First-principles data

With r2SCAN+rVV10, we obtain for MgNiGaO4 (space group Imma, orthorhombic) a net moment of 0.14 μB per atom.